First-principles data

1. regular As-As bond near the Al2O3/As-terminated In0.5Ga0.5As(001) interface, 1.2 Å into the In0.5Ga0.5As from interface 1, the upper As-terminated (001) face of In0.5Ga0.5As against Al2O3, total charge 0, reaction: among the atoms of As-As + HCl, a step that breaks As-As and As-H and forms As-As and As-H: r²SCAN+rVV10 (remark: one path at one site in one model; not checked against measurements) EFS − EIS -0.77 eV
2. regular Hf–O bond, near-interface, HfO2 on Si(001), 1.7 Å into the amorphous HfO2 from interface 1, the upper (001) face of Si against HfO2, total charge 0, reaction: among the atoms of Hf-O + H2O, a step that breaks Si-O, Hf-O and O-H and forms Si-O, Si-O and O-H: r²SCAN+rVV10 (remark: one path at one site in one model; not checked against measurements) EFS − EIS 1.42 eV
3. As dangling bond (back-bonded to two Ga and one Al) near the Al2O3/As-terminated GaAs(001) interface, 1.0 Å into the GaAs from interface 2, the lower As-terminated (001) face of GaAs against Al2O3, total charge 0, reaction: As-H + H2O → As-OH + H2: RPBE (remark: one path at one site in one model; not checked against measurements) EFS − EIS -0.31 eV
4. an O vacancy near the interface of SiO2 on Si(001) (model 3), 0.9 Å into the Si from interface 1, total charge 0, reaction: among the atoms of Si-Si + NH3, a step that breaks N-H and forms Si-H: r2SCAN meta-GGA (remark: one path at one site in one model; not checked against measurements) EFS − EIS -0.39 eV
5. regular Si-N bond near the Si3N4/Si(001) interface, 1.7 Å into the amorphous Si3N4 from interface 2, total charge 0, reaction: among the atoms of Si-N + H2, a step that breaks H-H and forms Si-H and N-H: HSE06 hybrid DFT (remark: one path at one site in one model; not checked against measurements) EFS − EIS 1.26 eV
6. V_O near the SiO2/4H-SiC interface, polar (0001) and (000-1) faces, 0.4 Å into the amorphous SiO2 from interface 2, the C face, (000-1), of 4H-SiC against SiO2, total charge 0, reaction: Si-C + NH3 → Si-NH2 + H-C: RPBE (remark: one path at one site in one model; an end point may not be fully relaxed; not checked against measurements) EFS − EIS -0.75 eV
7. regular Al–O bond near the interface between amorphous SiO2 and amorphous Al2O3 on top of it, 0.6 Å into the amorphous Al2O3 from interface 1, total charge 0, reaction: among the atoms of Al-O + HF, a step that breaks Al-O, Al-O, Al-F and O-H and forms Al-F, Al-F, O-H and O-H: HSE06 hybrid DFT (remark: one path at one site in one model; not checked against measurements) EFS − EIS 0.30 eV
8. N3≡Ga• dangling bond near the SiO2/Al0.25Ga0.75N polar-face interfaces, 0.6 Å into the Al0.25Ga0.75N from interface 1, the metal face, (0001), of Al0.25Ga0.75N against SiO2, total charge 0, reaction: among the atoms of Ga• + H2O, a step that breaks Ga-O and O-H and forms Al-O, Ga-H, Ga-O and Ga-O: r²SCAN+rVV10 (remark: one path at one site in one model; may include a change elsewhere in the stack; the reactants have a lower arrangement; the products have a lower arrangement; not checked against measurements) EFS − EIS 1.52 eV
9. a regular Si-N bond near the interface of Si3N4 on the polar faces of Al0.25Ga0.75N, 1.1 Å into the amorphous Si3N4 from interface 2, the N face, (000-1), of Al0.25Ga0.75N against Si3N4, total charge 0, reaction: Si-N + H2O → Si-OH + H-N: RPBE (remark: one path at one site in one model; the bonds that change differ from those named; an end point may not be fully relaxed; may include a change elsewhere in the stack; the path dips below its end; not checked against measurements) EFS − EIS 0.44 eV